{"compound": "Bi2TaNbO8", "space_group": "P2", "system": "1 + 1 superlattice", "method": "r2SCAN", "average distance from Ta to its 6 nearest neighbors [Å]": 2.013, "average distance from Nb to its 6 nearest neighbors [Å]": 2.017}